gas-phase reaction Ga(C2H5)2(CH3O) + CH3OH → Ga(C2H5)(CH3O)2 + C2H6
functional: PBE0-D3(BJ)//ωB97X-D3(BJ)
remark: the same calculation in ωB97M-V missed its lab check on activation energies
activation enthalpy at 298 K (from separated reactants, singlet path): 38.8 kJ/mol

Ti3AlC(001)/a-HfO2/Ti3AlC(001) stack, Ti atom (bonded to 2 C at 2.08 to 2.09 Å, 1 O at 2.08 Å and 2 Al at 2.86 to 2.91 Å; bonded to the added O; 2.1 Å into the electrode from the electrode's other outer plane) at interstitial O (4.0 Å into the electrode from the electrode's outer plane) in a stack
functional: LAK ΔSCF on r²SCAN geometries
remark: atoms' shifts narrowly missed their lab check; one small model of the interface; the stack's own moments are left out
core-level Ti 2p3/2 binding energy (from the Fermi level, calibrated to one measured line): 454.45 eV
core-level Ti 2p binding-energy shift (relative to the mean line inside the electrode without the defect): 0.28 eV

aqueous reaction of HF2⁻ and NH4⁺ with Si(NHSiH3)(NH2)2-NHSiH3 (a model cluster for Si3N4) that breaks the Si–N bond, associative route in 1 M pre-associated etchant with 3 extra explicit solvent waters
functional: r²SCAN-D4/SMD//B3LYP-D4
remark: this method missed its lab check
Gibbs energy of the third intermediate relative to the separated reactants (adduct, 25 °C): -54.8 kJ/mol
Gibbs energy of the fourth intermediate relative to the separated reactants (adduct, 25 °C): -25.9 kJ/mol
Gibbs energy of the fifth transition state relative to the separated reactants (H transfer, 25 °C): -21.8 kJ/mol
Gibbs energy of the fifth intermediate relative to the separated reactants (adduct, 25 °C): -16.1 kJ/mol
Gibbs energy of the sixth transition state relative to the separated reactants (Si-N breaks, 25 °C): -7.5 kJ/mol
Gibbs energy of the product complex relative to the separated reactants (25 °C): -57.5 kJ/mol

α-quartz SiO2, Al_Si-Ge_Si, overall spin moment 1 μB when the defect charge is 0, 0 μB when it is -1
functional: r2SCAN
remark: from an extrapolated curve; such values missed their lab check
relaxation energy (charge 0, from the geometry of charge -1): 0.55 eV
Huang Rhys factor (charge 0, from the geometry of charge -1): 9.4

Ge(100)-(2×1):H with one H per dimer atom, etch step (*Ge)GeF3 → *GeF + GeF2(g) (GeF2 leaving; once the site has reacted with 2 HF), 1.28 nm² surface cell
functional: r²SCAN+rVV10
change in the cell's outward dipole (at the transition state, from the surface before the step): -0.18 e Å
Hirshfeld charge of the reacting F atom (at the transition state): -0.21 e

C-type Y2O3, Si_Y-Zr_Y, charge -2, Y position with CN 6 and d(Y–O) = 2.25–2.33 Å, plus Y position with CN 6 and d(Y–O) = 2.28 Å
functional: r2SCAN
remark: such values missed their lab check, which had only other elements
initial-state Y 3d binding-energy shift from the perfect crystal (one atom 2.9 Å from the defect's centre): -0.24 eV
initial-state Y 3d binding-energy shift from the perfect crystal (one atom 3.3 Å from the defect's centre): -0.62 eV
initial-state Y 3d binding-energy shift from the perfect crystal (one atom 3.8 Å from the defect's centre): -0.66 eV
initial-state Y 3d binding-energy shift from the perfect crystal (one atom 4.1 Å from the defect's centre): -0.89 eV
initial-state Y 3d binding-energy shift from the perfect crystal (one atom 4.4 Å from the defect's centre): -0.58 eV

m-ZrO2, Cl_O-F_O, charge +1, spin 1/2, on the O site with 3 Zr at a mean 2.09 Å and the O site with 3 Zr at a mean 2.09 Å, about C1 symmetry, nucleus: O with 4 Zr at 2.17 to 2.26 Å, 2.17 Å from the atom with the most spin
functional: r²SCAN on HSE06 geometries
remark: in a test radical the isotropic part was over 25% off the all-electron value
isotropic ¹⁷O hyperfine coupling a: -2.62 MHz
axial ¹⁷O hyperfine coupling b (A∥ = a + 2b): -2.76 MHz

amorphous In-Ga-Zn oxide (In:Ga:Zn = 2:1:1), O atom (bonded to 3 In and 1 Zn at 2.04 to 2.22 Å), defect-free, quenched sample 8
functional: r2SCAN
remark: such values missed their lab check; a learned potential made the glass
quadrupole coupling C_Q of ¹⁷O: 1.94 MHz
field-gradient asymmetry η: 0.49

the first intermediate in the aqueous cleavage of the Si-N bond of Si(NH2)2(OH)-NH2 (a cluster model of silicon nitride) by HF with HCl, 3 further explicit waters, etchant at 1 mol/L, its parts already together, associative path; at this point: adduct
functional: ωB97M-V/SMD//B3LYP-D4
Si-N Wiberg bond order (bond to the leaving group): 0.45
intrinsic atomic orbital charge on the central Si: 1.79 e
intrinsic atomic orbital charge on the leaving N: -0.77 e

amorphous GaZnO_x (Ga/Zn = 2/1), Ga atom (bonded to 4 O; 3.38 Å from the defect) at an O vacancy (charge 0; the missing O was bonded to 2 Ga and 1 Zn; nearest metals Zn at 1.5 Å, Ga at 1.6 Å, Ga at 1.8 Å, Ga at 3.1 Å and Ga at 3.3 Å)
functional: r2SCAN
remark: such values missed their lab check; a learned potential made the glass
quadrupole coupling C_Q of ⁷¹Ga: 12.8 MHz
field-gradient asymmetry η: 0.43

2H-WSe2, Cl_Se-V_Se, 2H phase, experimental lattice parameters, -1 charge state, Cs symmetry
functional: r2SCAN
mean distance from Cl to 3 W neighbours (for the defect's Cl): 2.435 Å
net spin moment: 0 μB

wurtzite ZnO(10-10) bearing 11.9 F per nm² after fluorination, surface O atom (bonded to 3 Zn; 2.7 Å below the adsorbate-free surface's top heavy atom) beside intact adsorbed SiMe2(NMe2)2, adsorbed at an areal density of 0.75/nm²
functional: PBEsol ΔSCF on r²SCAN+rVV10 geometries
remark: its lab check passed, but had no case like this; the surface is metastable, as it has a lower form; a bond of the surface opens
core-level O 1s binding energy (from the vacuum level of the adsorbate-free surface, calibrated to one measured line): 536.56 eV
core-level O 1s binding-energy shift (relative to the substrate's own line): -0.63 eV

hydroxylated hexagonal La2O3(0001) (10.0 OH/nm²), Ta atom (in C8H20N2OTa; bonded to 2 N and O, and to 2 O of the surface) of the adsorbed product of the step O-Ta(NtBu)(NEt2)2* + H2O → O-Ta(NtBu)(NEt2)(OH)* + HNEt2 (earlier: Ta(NtBu)(NEt2)3 binds at O-H and loses NEt2 as HNEt2), adsorbed at an areal density of 0.83/nm²
functional: r²SCAN+rVV10
remark: one of several forms of this termination; the surface is metastable, as it has a lower form; the product may have lower forms
shortest bond length Ta-N: 1.82 Å
longest bond length Ta-N: 2.03 Å
bond length Ta-O: 2.02 Å
shortest bond length Ta-O (to the surface): 1.89 Å
longest bond length Ta-O (to the surface): 2.21 Å
height above the adsorbate-free surface's top heavy atom: 1.5 Å

isolated Co atom adsorbed on Ir(111) covered by two pseudomorphic Pt overlayers
functional: RPBE
remark: the same calculation in r2SCAN+rVV10 missed its lab check on metal adatoms; the added element's arrangement is assumed
adsorption energy from the free atom (negative if bound): -3.190 eV

clean Ru(0001) surface, band of the antisymmetric N-C stretch of CH3 bonded to N (the highest in wavenumber of 3 such; one mode per cell) at the reacting site after the step Ti(NMe2)4 → Ti(NMe2)3* + NMe2*, cell area 1.0 nm²
functional: r²SCAN+rVV10
remark: such values missed their lab check in r2SCAN+rVV10; the product may have lower forms
harmonic wavenumber: 1171 cm-1

beta-Si3N4 (space group P63/m), Re on Si's site, charge +2, spin 1/2, about Cs symmetry, nucleus: Re with 4 N at 1.84 to 1.87 Å, part of the defect and with the most spin
functional: DD-PBE0 on HSE06 geometries
net spin on the atom (in its Voronoi cell): 0.662 electrons

InAlP2 (P-4m2) with 3.12% of the P sites occupied by Si (6.8×10²⁰ cm⁻³), ordered alloy, periodic dopants in charge state q = 0, undoped lattice parameters from r2SCAN, w/o SOC
functional: r2SCAN
remark: not checked against measurements; its carriers are neither clearly free nor bound
energy of the conduction valley at 0.21 of the way from Γ to Z relative to the band edge (undoped host): 0.133 eV
change on doping in the energy of the conduction valley at 0.21 of the way from Γ to Z relative to the band edge: 0.005 eV
energy of the conduction valley at R relative to the band edge (undoped host): 0.264 eV
change on doping in the energy of the conduction valley at R relative to the band edge: 0.004 eV

a-In2O3, 11 O atoms (those within 4 Å of the defect) at an O vacancy (charge +2; the missing O was bonded to 3 In; nearest metals In at 2.1 Å, In at 2.2 Å, In at 2.4 Å, In at 2.8 Å and In at 3.3 Å)
functional: r2SCAN
remark: not checked against measurements; a learned potential made the glass; without the cell's charged background, about 0.2 eV higher per unit of positive charge
mean initial-state O 1s binding-energy shift (relative to the same atoms without the defect): 0.29 eV

fluorinated (-111) surface of monoclinic HfO2 with 18.3 F atoms per nm², C atom (bonded to 2 H, C and Zn; C-C 1.53 Å, C-Zn 1.96 Å) of intact adsorbed ZnEt2, adsorbed at an areal density of 0.76/nm²
functional: r²SCAN ΔSCF on r²SCAN+rVV10 geometries
remark: not checked against measurements; the surface is metastable, as it has a lower form; a bond of the surface opens
core-level C 1s binding-energy shift (relative to C bonded to 2 H, C and Zn in gaseous ZnEt2): 0.18 eV
initial-state part of the C 1s shift (relative to C bonded to 2 H, C and Zn in gaseous ZnEt2): 1.46 eV
final-state (screening) part of the C 1s shift (relative to C bonded to 2 H, C and Zn in gaseous ZnEt2): -1.28 eV

the reaction WOCl4* → WOCl3* + Cl* on Si-terminated tetragonal WSi2(112) precovered with 6.4 Cl per nm², 1.24 nm² cell
functional: harmonic transition-state theory on rev-vdW-DF2
remark: this method missed its lab check on clean surfaces' barriers; the layer has a lower arrangement that the search missed; the surface itself rearranges; may include a further rebuilding of the surface; any barrier to entering the layer is left out; only an estimate, as no saddle converged; may be too fast, as any rise to the separated fragments isn't counted
log10 of the reaction probability per collision from the gas (300 °C, if the layer doesn't block it): -6.2

amorphous InGaZnO_x (In/Ga/Zn molar ratio 3/1/1), In atom (bonded to 6 O at 2.07 to 2.35 Å) (the lower in coupling of 2 such), no defects, quench #7
functional: r2SCAN
remark: such values missed their lab check, which had only other elements; a learned potential made the glass
quadrupole coupling C_Q of ¹¹⁵In: -152 MHz
field-gradient asymmetry η: 0.20

4H-SiC, C_Si-Mg_Si, h and k Si sites, moment 2 μB for q = 0 and 1 μB for q = -1, metastable structure for q = -1
functional: DD-r²SCAN
remark: the spin is unsure; such values missed their lab check
relaxation energy (charge 0, from the geometry of charge -1): 0.34 eV
Huang Rhys factor (charge 0, from the geometry of charge -1): 4.9
effective phonon energy (charge 0, along the 0/-1 configuration coordinate): 60 meV
relaxation energy (charge -1, from the geometry of charge 0): 0.42 eV
Huang Rhys factor (charge -1, from the geometry of charge 0): 5.7
effective phonon energy (charge -1, along the 0/-1 configuration coordinate): 68 meV

amorphous InGaZnO_x (In/Ga/Zn molar ratio 2/1/2), O atom (bonded to 2 In and 1 Ga; 3.32 Å from the defect) at an O vacancy holding one H (charge +1; as H on metal; the missing O was bonded to 1 In and 3 Zn; nearest metals Zn at 1.9 Å, Zn at 2.3 Å, Zn at 2.5 Å, In at 2.8 Å and Zn at 3.8 Å)
functional: HSE06 on r²SCAN geometries
remark: such values missed their lab check; a learned potential made the glass
quadrupole coupling C_Q of ¹⁷O: 4.68 MHz

NiSi (space group Pnma), single additional Cl atom, having replaced one Si by kick-out, that Si pushed off its site
functional: r2SCAN
remark: not checked against measurements; a lower pair with a displaced host atom isn't counted
formation energy relative to that of Cl's most stable site (extreme Ni-rich limit, where a native defect costs no energy): 3.33 eV
formation energy relative to that of Cl's most stable site (extreme Si-rich limit, where a native defect costs no energy): 1.65 eV
formation energy relative to that of Cl's most stable site (chemical potentials midway between their two extremes): 2.28 eV

SiF2* scission to SiF* + F* on Si-terminated ZrSi2 (021) (axis convention c < a < b)
functional: harmonic transition-state theory on RPBE//rev-vdW-DF2
remark: the barrier may be too low, as DFT didn't follow the whole path
log10 of the forward rate constant in s⁻¹ (200 °C): 4.9
log10 of the forward rate constant in s⁻¹ (300 °C): 6.3
log10 of the forward rate constant in s⁻¹ (400 °C): 7.2
log10 of the backward rate constant in s⁻¹ (300 °C, per site at unit coverages): 5.0
log10 of the reaction probability per collision from the gas (300 °C): 0.0

CdSe (space group F-43m), cleavage on the (111) plane, with a stepped cut in a cell of 8.67 × 8.67 Å at 60°
functional: HSE06 on r²SCAN geometries
remark: not checked against measurements; may depend on the slab's thickness
relaxed work of separation (both faces together, for the lowest structure found in r2SCAN): 0.891 J/m²

InGaZnO4 (space group P2/m), Hf_In-Li_Zn, Ga and Zn ordered in rows, charge +1, spin 1/2, on the In site with 6 O at a mean 2.19 Å, about C1 symmetry, nucleus: Zn with 4 O at 1.93 to 1.98 Å, 2.52 Å from the atom with the most spin
functional: HSE06
remark: the isotropic part lacks core polarization
isotropic ⁶⁷Zn hyperfine coupling a: -17.5 MHz
axial ⁶⁷Zn hyperfine coupling b (A∥ = a + 2b): 1.92 MHz

amorphous Ga-Zn oxide (Ga:Zn = 1:5), Zn atom (neighbours O at 1.94, 1.94, 2.06, 2.14 and 2.35 Å; nearest metal Zn at 2.95 Å; 2.51 Å from the defect) at interstitial H (charge +1; as a hydroxyl; nearest metals Zn at 2.4 Å, Zn at 2.4 Å, Zn at 2.5 Å, Zn at 2.6 Å and Zn at 2.8 Å)
functional: r2SCAN
remark: not checked against measurements; a learned potential made the glass; includes a lasting rearrangement of the glass; without the cell's charged background, about 0.2 eV higher per unit of positive charge; with the core hole its sign may differ
initial-state Zn 1s binding-energy shift (relative to its element's mean in the defect-free film): -0.54 eV
initial-state Zn 1s binding-energy shift (relative to the same atom without the defect): -0.54 eV

initially bare α-MoO3(010), after adsorbing 5.4 HBr per nm², 1.29 nm² cell
functional: r²SCAN+rVV10
remark: a rebuilt layer, which a real surface needn't reach; the slab may be too thin
mean Bader charge before the modification (lifted surface Mo bonded to 1 Br of the added atoms): 2.80 e
mean Bader charge after the modification (lifted surface Mo bonded to 1 Br of the added atoms): 2.60 e
mean length of the intact back bonds to O before the modification (lifted surface Mo bonded to 1 Br of the added atoms): 1.959 Å
mean length of the intact back bonds to O after the modification (lifted surface Mo bonded to 1 Br of the added atoms): 1.838 Å

O vacancy with added Cl near the Al2SiO5/GaN(0001) interface, a-Al2SiO5/GaN(0001) Ga-face, interface 1, 0.8 Å into the a-Al2SiO5
functional: r2SCAN
remark: one site in one model; shallow levels aren't counted
stable charge across the gap of GaN: 1 e

Rh (space group Fm-3m), Co impurity on the (111) surface, vicinal (332) face without reconstruction, 12.3 Å terraces separated by close-packed B ledges (triangular microfacets), one Co solute per 8.0 Å of ledge, replacing an outermost-layer Rh atom at the foot of the ledge
functional: PBEsol
height above the unrelaxed step edge: -2.19 Å
offset from the unrelaxed step edge towards the lower terrace: 0.79 Å
shortest Co-Rh distance: 2.56 Å

clean Pd(111) surface, W atom (in Cl4W; bonded to 4 Cl, and to 4 Pd of the surface) of the adsorbed product of the step WCl5 → WCl4* + Cl*, adsorbed at an areal density of 0.95/nm²
functional: PBEsol ΔSCF on r²SCAN+rVV10 geometries
remark: not checked against measurements; the product may have lower forms; less sure for a transition metal in a compound
core-level W 4f7/2 binding-energy shift (relative to W bonded to 6 F in gaseous WF6, after adding the adsorbate-free surface's work function): -7.17 eV